We ran HSE06 hybrid DFT on Mg10SeSTe8 in C222 and found that its volume is 31.6 A^3/atom.
When the point defect Pb_Sn (next to 1 Ge, 1 Si and 2 Sn) in Sn3Ge5Si6 in P1 (1 in 6) is calculated with HSE06 hybrid DFT, the calculated energy gap between occupied and unoccupied states is 0.159 eV.